Crystal; Case; Theory; Remark; Result
Ge vacancy near the pseudomorphic Si0.5Ge0.5/Si(001) interface; 7.7 angstroms inside the Si0.5Ge0.5 from interface 1, at a site with 3 Ge and 1 Si bonds; DFT (r2SCAN); "one site in one model; a nearby site is lower; a lower state of another sort isn't counted; the defect moves or rebonds away from this site; the same calculation in HSE06 missed its lab check"; effective correlation energy U (charge -1) 0.09 eV
N on O's site near the interface of SiO2 on Si3N4; 0.3 Å into the amorphous SiO2 from interface 2, at a site bonded to 2 Si; HISS; "one site in one model; the same calculation in HSE06 missed its lab check"; effective correlation energy U (charge 0) 1.85 eV
a Ga vacancy near the interface of SiO2 on the polar faces of GaN; 3.9 Å into the GaN from interface 2, the N face, (000-1), of GaN against SiO2, at a site bonded to 4 N; HISS; "one site in one model; the defect moves or rebonds away from this site; not converged with the cell's size; an unsure charge correction; the same calculation in HSE06 missed its lab check"; "effective correlation energy U (charge +3) 0.94 eV; effective correlation energy U (charge +2) 0.63 eV"
O vacancy near the interface of amorphous Al2O3 on bixbyite In2O3(001); 2.5 Å inside c-In2O3 (bixbyite) from interface #2, site with 4 In neighbours; DFT (r2SCAN); "one site in one model; the same calculation in HSE06 missed its lab check"; effective correlation energy U (charge +1) 0.14 eV
O interstitial in amorphous In-Ga-O (In:Ga = 3:1); site whose relaxed q = 0 state is a peroxy group, bonds in Å: first O to Ga 2.07, In 2.25 and In 2.61, second O to In 2.05 and 2.19; DD-PBE0; "a learned potential made the glass; not checked against measurements, and a related check on crystals missed; a single hole may be bound too weakly; one site in one model; includes a lasting rearrangement of the glass; a lower form of another sort isn't counted"; effective correlation energy U -0.46 eV
In_Hf defect near the interface between amorphous HfO2 and the amorphous InGa3Zn2O8 beneath it; d = 5.7 Å from interface 1 into a-HfO2, local coordination 7 × O; DFT (r2SCAN); "one site in one model; involves a charge at which the stack's own anions bond to each other; the same calculation in HSE06 missed its lab check"; effective correlation energy U (charge 0) -0.38 eV
V_O near the interface of amorphous Al2O3 deposited on monolayer MoS2; d = 1.5 Å from interface 1 into a-Al2O3, local coordination 3 × Al; r2SCAN+rVV10; "one site in one model; includes a wider rearrangement of the stack; not converged with the cell's size; a charge may be bound only by the small cell; a lower structure may be missing; the same calculation in HSE06 missed its lab check"; effective correlation energy U (charge +1) -1.23 eV
O_i in a-In-Ga-Zn-O (In:Ga:Zn = 2:1:3); at a site where it rests at charge 0 as a peroxide ion, with O bonded to Zn at 1.98 Å, Zn at 2.06 Å, Zn at 2.07 Å, and O bonded to Zn at 1.92 Å, In at 2.20 Å; hybrid DFT (HSE06); "a learned potential made the glass; not checked against measurements, and a related check on crystals missed; a single hole may be bound too weakly; one site in one model"; effective correlation energy U -0.77 eV